Q: What does PBEsol on rescaled r²SCAN geometries give for a free-standing 0.45 nm diameter [100] nanowire of PdSi (space group No. 62) (6 atoms per unit cell, composition Pd3Si3, T = 300 K, transport along the wire axis) (remark: not checked against measurements; partly reconstructed from the ideal cut; gapped, so only thermal carriers conduct and the value is very unsure)?
A: The ballistic conductance is 0.0038 G₀, the ballistic conductance per cross-sectional area is 0.0019 ×10¹⁵ S/m², the ratio to the bulk's ballistic conductance per area is 0.0031 and the ratio to the bulk's conductivity (at the same constant relaxation time) is 0.0008.

Q: What does DFT (r2SCAN) give for a free-standing 1.17 nm diameter [100] nanowire of PtSi (space group No. 62) (40 atoms per unit cell, composition Pt20Si20, T = 300 K, transport along the wire axis) (remark: not checked against measurements; partly reconstructed from the ideal cut)?
A: The ballistic conductance (Fermi level shifted by -0.2 eV) is 4.92 G₀, the ballistic conductance (Fermi level shifted by -0.1 eV) is 3.75 G₀, the ballistic conductance (Fermi level shifted by +0.1 eV) is 5.01 G₀ and the ballistic conductance (Fermi level shifted by +0.2 eV) is 4.11 G₀.

Task: estimate the DFT (r2SCAN) result for a free-standing 0.65 nm diameter [0001] nanowire of Re (space group No. 194) (10 atoms/cell, 300 K, I ∥ wire axis) (remark: not checked against measurements).
Answer: ballistic conductance 6.00 G₀, ballistic conductance per cross-sectional area 1.41 ×10¹⁵ S/m², ratio to the bulk's ballistic conductance per area 0.933 and ratio to the bulk's conductivity (at the same constant relaxation time) 0.742

Q: What does DFT (r2SCAN) give for a free-standing 1.67 nm diameter [110] nanowire of Rh (space group No. 225) (43 atoms/cell, 300 K, I ∥ wire axis) (remark: not checked against measurements; magnetic here, unlike the bulk, perhaps spuriously; functionals differ widely on its moments)?
A: The ballistic conductance (Fermi level shifted by -0.2 eV) is 43.5 G₀, the ballistic conductance (Fermi level shifted by -0.1 eV) is 42.6 G₀, the ballistic conductance (Fermi level shifted by +0.1 eV) is 41.0 G₀ and the ballistic conductance (Fermi level shifted by +0.2 eV) is 40.1 G₀.

Q: What does DFT (r2SCAN) give for a free-standing 0.59 nm diameter [100] nanowire of AuAl2 (space group No. 225) (9 atoms per unit cell, composition Al6Au3, T = 300 K, transport along the wire axis) (remark: not checked against measurements; partly reconstructed from the ideal cut; magnetic here, unlike the bulk, perhaps spuriously; another spin state competes; very sensitive to the Fermi level)?
A: The ballistic conductance (Fermi level shifted by -0.2 eV) is 2.94 G₀, the ballistic conductance (Fermi level shifted by -0.1 eV) is 2.43 G₀, the ballistic conductance (Fermi level shifted by +0.1 eV) is 2.14 G₀ and the ballistic conductance (Fermi level shifted by +0.2 eV) is 2.67 G₀.

Task: estimate the PBEsol on rescaled r²SCAN geometries result for a free-standing 0.93 nm diameter [110] nanowire of TiAl (space group No. 123) (indices of the four-atom cell, 12 atoms per repeat (Al6Ti6), 300 K, axial current) (remark: not checked against measurements; a lower magnetic state may have been missed).
Answer: ballistic conductance (Fermi level shifted by -0.2 eV) 5.40 G₀, ballistic conductance (Fermi level shifted by -0.1 eV) 5.89 G₀, ballistic conductance (Fermi level shifted by +0.1 eV) 4.33 G₀ and ballistic conductance (Fermi level shifted by +0.2 eV) 4.70 G₀

Task: estimate the PBEsol on rescaled r²SCAN geometries result for a free-standing 0.78 nm diameter [001] nanowire of TiSi2 (space group No. 63) (12 atoms per unit cell, composition Ti4Si8, T = 300 K, transport along the wire axis) (remark: not checked against measurements).
Answer: ballistic conductance (Fermi level shifted by -0.2 eV) 3.52 G₀, ballistic conductance (Fermi level shifted by -0.1 eV) 3.53 G₀, ballistic conductance (Fermi level shifted by +0.1 eV) 3.17 G₀ and ballistic conductance (Fermi level shifted by +0.2 eV) 3.44 G₀

Q: What does PBEsol + non-self-consistent spin-orbit coupling on rescaled r²SCAN geometries give for a free-standing 0.81 nm diameter [110] nanowire of Mo3Al (space group No. 223) (24 atoms per unit cell, composition Al6Mo18, T = 300 K, transport along the wire axis) (remark: not checked against measurements; functionals differ widely on its moments; its moments gain little, and may vanish with more k-points)?
A: The ballistic conductance is 2.04 G₀, the ballistic conductance per cross-sectional area is 0.308 ×10¹⁵ S/m², the ratio to the bulk's ballistic conductance per area is 0.639 and the ratio to the bulk's conductivity (at the same constant relaxation time) is 0.143.